{"compound": "GaIn2BN4", "space_group": "Pm, #6", "method": "PBEsol", "avg. NN distance at the In site (4 neighbors) [Å]": 2.128}
{"compound": "TiTa4NbC6", "space_group": "P3m1, #156", "system": "+1.6% uniaxial deformation along [0001]", "method": "PBEsol", "mean transverse strain ε_trans [%]": -0.400}
{"compound": "Cs2Co2O3", "space_group": "Pnma", "method": "r2SCAN", "maximum site-projected spin moment [μ_B]": 2.410}
{"compound": "TaW6", "space_group": "I4/mmm, #139", "system": "+1.5% biaxial strain parallel to (001)", "method": "rVV10", "near-Fermi-level density of states (DOS, window half-width ≈ 0.2 eV) [states/eV per atom]": 0.365}